Simulation summary

At the r2SCAN+rVV10 level, Bi2Sb2Te3 (R-3m) shows a G of 20.7 GPa and a modulus of elasticity of 51.9 GPa.

At the r2SCAN meta-GGA level, LiNaGeP2 (P2/m) shows a G of 25 GPa and a modulus of elasticity of 62 GPa.

At the DFT (PBEsol) level, Y2NiRh (Fm-3m) shows a G of 38 GPa and a modulus of elasticity of 102 GPa.

According to r2SCAN+rVV10, CdNd2Te4 (Fd-3m) has a G of 12 GPa and a modulus of elasticity of 34 GPa.

At the r2SCAN meta-GGA level, Pt2Er (Fd-3m) shows a G of 82 GPa and a modulus of elasticity of 214 GPa.

According to r2SCAN+U, VBO4 (P2/c) has a G of 28 GPa and a modulus of elasticity of 63 GPa.

According to r2SCAN+rVV10, TaIrSi (F-43m) has a G of 95 GPa and a modulus of elasticity of 252 GPa.

According to r2SCAN meta-GGA, calcite-type aluminium orthoborate (R-3c) has a G of 153 GPa and a modulus of elasticity of 375 GPa.

According to r2SCAN+rVV10, Hf4NaS7 (R3m) has a G of 26 GPa and a modulus of elasticity of 66 GPa.

According to r2SCAN meta-GGA, CoFe2 (P-3m1) has a G of 113 GPa and a modulus of elasticity of 286 GPa.

According to r2SCAN meta-GGA, V4Hf3N8 (P6_3/mmc) has a G of 189 GPa and a modulus of elasticity of 460 GPa.

According to r2SCAN meta-GGA, Al4CuW2Si (P-4m2) has a G of 87 GPa and a modulus of elasticity of 222 GPa.

At the r2SCAN meta-GGA level, SrNiC2 (P41) shows a G of 68 GPa and a modulus of elasticity of 168 GPa.

At the r2SCAN meta-GGA level, Ba6Y2Al4O15 (P2/c) shows a G of 59 GPa and a modulus of elasticity of 150 GPa. In experiments on Ba6Y2Al4O15 (phase not stated), the shear modulus is 52.9 GPa (ceramic) and the Young's modulus is 132.7 GPa (ceramic).

At the r2SCAN meta-GGA level, TlScS2 (P63/mmc) shows a G of 31 GPa and a modulus of elasticity of 79 GPa.

According to r2SCAN+rVV10, Tc3YSi2 (Cmcm) has a G of 83 GPa and a modulus of elasticity of 214 GPa.

At the r2SCAN+rVV10 level, chalcopyrite ZnGeSb2 shows a G of 32 GPa and a modulus of elasticity of 81 GPa.

At the DFT (PBEsol) level, Al2PtLi (Fm-3m) shows a G of 66 GPa and a modulus of elasticity of 170 GPa.

At the r2SCAN meta-GGA level, SnFeCuLiS4 (I-4) shows a G of 24 GPa and a modulus of elasticity of 64 GPa.

At the r2SCAN meta-GGA level, PdRhMg4 (I422) shows a G of 31 GPa and a modulus of elasticity of 79 GPa.

At the r2SCAN meta-GGA level, Al3ZnFe2 (C2) shows a G of 60 GPa and a modulus of elasticity of 154 GPa.

At the r2SCAN meta-GGA level, Ti2N2F (C2/c) shows a G of 67 GPa and a modulus of elasticity of 179 GPa.

According to r2SCAN meta-GGA, Ir4Sb9As3 (R3) has a G of 73 GPa and a modulus of elasticity of 181 GPa.

At the r2SCAN meta-GGA level, Tc5Ta2Ge2 (P3m1) shows a G of 120 GPa and a modulus of elasticity of 313 GPa.